DFT results

compound & case & functional & remark & partial charge (Bader) on the reacting tin at the transition state [e] & partial charge (Bader) on the reacting fluorine at the transition state [e] \\
\hline
α-cristobalite SiO2(101) with 4.9 single silanols per nm² & etch step (*O)2SnF2 + HF(g) + H2O(g) → (*O)SnF3···*OH + H2O(g) (HF adding across the Sn-O back bond, with H2O as the proton's relay; once the site has reacted with 1 HF; Sn in place of the reacting Si atom; the site also has a dative bond to *OH), 1.63 nm² cell & r2SCAN+rVV10 & the saddle covers only a later part of the step; charges from the smooth valence density & 2.70 & -0.73 \\